When ordered Na0.375Li0.625F (space group F222) (temperature: 800) is calculated with PET-MAD, the average linear CTE (300–800 K, MD with a universal MLIP) is 46.9 ppm/K and the thermal expansion anisotropy (max − min over the cell axes) from 300 K to 800 K in MD with a universal interatomic potential is 12.7 ppm/K.